[the study of doping limits (r²SCAN, against HSE06's band edges)] NbKO₂ (P-62m, #189): n-type doping limit below the conduction-band bottom = 1.97 eV